DFT results

| Compound | Space group | Method | net spin moment [Bohr magnetons per atom] |
|---|---|---|---|
| Nb13Pt3 | Fm-3 | r2SCAN | 0.0 |
| GePbS4Sn2 | Cm | r2SCAN | 0.0 |